Computed values

At the ωB97M-V//ωB97X-D3(BJ) level, the gas-phase dissociation ZnHMe⁺ → ZnH⁺ + CH3 (remark: not checked against measurements) shows a 0 K dissociation energy of 1.47 eV.
According to ωB97M-V//ωB97X-D3(BJ), bond cleavage in isolated BS⁻ to give B + S⁻ (remark: not checked against measurements) has a 0 K dissociation energy of 6.01 eV.
According to ωB97M-V//ωB97X-D3(BJ), the gas-phase dissociation AlMe(SiMe3)⁻ → Al(SiMe3)⁻ + CH3 (remark: not checked against measurements) has a 0 K dissociation energy of 2.80 eV.
At the ωB97M-V//ωB97X-D3(BJ) level, the reaction WF5(OH)⁺(g) → WF5⁺(g) + OH(g) (remark: not checked against measurements) shows a 0 K dissociation energy of 1.26 eV.
According to ωB97M-V//ωB97X-D3(BJ), gas-phase cleavage of the Sb⁺–Br bond in SbBr⁺ to give Sb⁺ and Br (remark: not checked against measurements; an atom's spin-orbit lowering may be too small) has a 0 K dissociation energy of 2.94 eV.
According to ωB97M-V//ωB97X-D3(BJ), NbOCl2⁻(g) → NbCl2⁻(g) + O(g) (remark: not checked against measurements; a ground state's spin is unsure) has a 0 K dissociation energy of 7.91 eV.
According to ωB97M-V//ωB97X-D3(BJ), the fragmentation pathway [AlH2(SiH3)]⁺ → AlH(SiH3) + [H]⁺ (gas phase) (remark: not checked against measurements) has a 0 K dissociation energy of 8.07 eV.
According to ωB97M-V//ωB97X-D3(BJ), the fragmentation pathway [SnH2I]⁺ → SnH2 + [I]⁺ (gas phase) (remark: not checked against measurements) has a 0 K dissociation energy of 4.41 eV.
According to ωB97M-V//ωB97X-D3(BJ), removal of one neutral iodine atom from GeClI2⁺ in vacuum to leave GeClI⁺ (remark: not checked against measurements) has a 0 K dissociation energy of 2.37 eV.
At the ωB97M-V//ωB97X-D3(BJ) level, the gas-phase dissociation Hf(MeCp)2Me(OMe)⁺ → Hf(MeCp)2Me⁺ + OCH3 (remark: not checked against measurements) shows a 0 K dissociation energy of 2.51 eV.
At the ωB97M-V//ωB97X-D3(BJ) level, gas-phase cleavage of the Co⁺–H bond in CoH⁺ to give Co⁺ and H (remark: not checked against measurements; the double hybrid and the other functionals disagree) shows a 0 K dissociation energy of 2.01 eV.
According to ωB97M-V//ωB97X-D3(BJ), the gas-phase dissociation GaMe(tBu)⁻ → GaMe + tBu⁻ (remark: not checked against measurements) has a 0 K dissociation energy of 2.16 eV.
At the ωB97M-V//ωB97X-D3(BJ) level, the gas-phase dissociation CH2ClCH2Cl⁺ → CH2ClCHCl⁺ + H (parent molecule: 1,2-dichloroethane) (remark: not checked against measurements) shows a 0 K dissociation energy of 1.66 eV.
According to ωB97M-V//ωB97X-D3(BJ), the gas-phase dissociation TiMeCl3⁻ → TiCl3 + CH3⁻ (remark: not checked against measurements) has a 0 K dissociation energy of 4.52 eV.
According to ωB97M-V//ωB97X-D3(BJ), the gas-phase dissociation InMe2(StBu)⁺ → InMe(StBu)⁺ + CH3 (remark: not checked against measurements) has a 0 K dissociation energy of 0.93 eV.
At the ωB97M-V//ωB97X-D3(BJ) level, the gas-phase dissociation SiH3(OtBu)⁺ → SiH3 + OtBu⁺ (rearranged) (remark: not checked against measurements) shows a 0 K dissociation energy of 1.10 eV.
At the ωB97M-V//ωB97X-D3(BJ) level, the gas-phase dissociation WF5(NHtBu)⁻ → WF5⁻ + NHtBu (remark: not checked against measurements) shows a 0 K dissociation energy of 3.56 eV.
At the ωB97M-V//ωB97X-D3(BJ) level, the gas-phase dissociation As(iPr)Cl2⁺ → As(iPr)Cl⁺ + Cl (remark: not checked against measurements) shows a 0 K dissociation energy of 2.18 eV.
At the ωB97M-V//ωB97X-D3(BJ) level, the gas-phase dissociation SiH3(OMe)⁺ → SiH2(OMe)⁺ + H (remark: not checked against measurements) shows a 0 K dissociation energy of 0.75 eV.
According to ωB97M-V//ωB97X-D3(BJ), the gas-phase dissociation Zn(nBu)⁻ → Zn + nBu⁻ (remark: not checked against measurements) has a 0 K dissociation energy of 1.27 eV.
At the ωB97M-V//ωB97X-D3(BJ) level, gas-phase fragmentation of the VOCl2⁻ anion to Cl⁻ and neutral VOCl (remark: not checked against measurements; unsure, as CCSD(T) disagrees) shows a 0 K dissociation energy of 3.30 eV.
According to ωB97M-V//ωB97X-D3(BJ), the gas-phase dissociation WCp2⁻ → WCp⁻ + Cp (remark: not checked against measurements; a ground state's spin is unsure) has a 0 K dissociation energy of 5.60 eV.
According to ωB97M-V//ωB97X-D3(BJ), the gas-phase dissociation TeCl(OEt)⁻ → TeCl + OEt⁻ (remark: not checked against measurements) has a 0 K dissociation energy of 2.54 eV.
According to ωB97M-V//ωB97X-D3(BJ), the gas-phase dissociation SiCl3(Me-amd)⁺ → SiCl2(Me-amd) + Cl⁺ (Me-amd: N,N'-dimethylacetamidinato) (remark: not checked against measurements) has a 0 K dissociation energy of 9.21 eV.
At the ωB97M-V//ωB97X-D3(BJ) level, the gas-phase dissociation Cr(acac)⁻ → Cr⁻ + acac (acac: acetylacetonato) (remark: not checked against measurements) shows a 0 K dissociation energy of 3.37 eV.
According to ωB97M-V//ωB97X-D3(BJ), Si(SiCl3)⁻(g) → Si(g) + SiCl3⁻(g) (remark: not checked against measurements) has a 0 K dissociation energy of 2.12 eV.
At the ωB97M-V//ωB97X-D3(BJ) level, the gas-phase dissociation CBrI⁻ → CBr⁻ + I (remark: not checked against measurements) shows a 0 K dissociation energy of 2.52 eV.
According to ωB97M-V//ωB97X-D3(BJ), removal of one neutral chlorine atom from InCl3⁺ in vacuum to leave InCl2⁺ (remark: not checked against measurements) has a 0 K dissociation energy of 0.77 eV.
According to ωB97M-V//ωB97X-D3(BJ), Pt(PF3)2⁻(g) → Pt(PF3)(g) + PF3⁻(g) (remark: not checked against measurements) has a 0 K dissociation energy of 3.22 eV.
At the ωB97M-V//ωB97X-D3(BJ) level, the gas-phase dissociation Mg(NEt2)(OH)⁻ → Mg(OH)⁻ + NEt2 (remark: not checked against measurements) shows a 0 K dissociation energy of 1.98 eV.
At the ωB97M-V//ωB97X-D3(BJ) level, the gas-phase dissociation Hf(SiCl3)Cl3⁺ (rearranged) → HfCl3 + SiCl3⁺ (remark: not checked against measurements) shows a 0 K dissociation energy of 1.92 eV.
According to ωB97M-V//ωB97X-D3(BJ), the gas-phase dissociation Rh(C5Me5)⁺ → Rh + C5Me5⁺ (remark: not checked against measurements; a ground state's spin is unsure; an atom's spin-orbit lowering may be too small) has a 0 K dissociation energy of 4.31 eV.